Simulation summary

ordered In<sub>0.5</sub>Al<sub>0.5</sub>N (Pmn2<sub>1</sub>) by GGA-PBE → modulus of rigidity (Hill average) 80.28 GPa, aggregate Young's modulus Y (VRH) 204.8 GPa
Sr2ZnWO6 (P21/c), (010) surface, 5.6 Å film by GGA-PBE → VBM depth below vacuum 5.35 eV
TiNbAlC (P-3m1), Ta atom occupying a Nb lattice site (Ta<sub>Nb</sub>), 1 in every 8 substituted by r2SCAN meta-GGA → average DOS within approximately ±0.4 eV of the Fermi level 0.320 states/eV per atom
quartz (SiO<sub>2</sub>) (P3<sub>2</sub>21), N atom occupying an O lattice site (N<sub>O</sub>), dopant: N, 16.7% by GGA-PBEsol → unit cell dimension a 4.957 Å, c-axis length 5.469 Å, average bond length at the dopant site (2 nearest neighbors) 1.705 Å
Si<sub>2</sub>CGe (P3m1) by rev-vdW-DF2 → average DOS within approximately ±0.2 eV of the Fermi level 0.151 states/eV per atom, average v<sub>F</sub> 4.545 10⁵ m/s
ordered Cd<sub>0.5</sub>Zn<sub>0.5</sub>S<sub>0.5</sub>Se<sub>0.5</sub>(11-20) surface (R3m), 10.0 Å thick film by GGA-PBE (remark: doubtful: it includes the strain energy of another functional's geometry) → surface energy σ 0.25 J/m²
ordered Hf<sub>0.5</sub>Zr<sub>0.5</sub>SiS (Imma) by GGA-PBEsol → isotropic aggregate V<sub>S</sub> 3.771 km/s, Debye temperature (elastic) 489.7 K
CaF2-type CoSi<sub>2</sub>(111) surface, 6.2 Å thick film by DFT-LDA → WF 5.34 eV; vs measured: CoSi2 (Fm-3m): work function = 4.4 eV (approximate mid-value of reported values)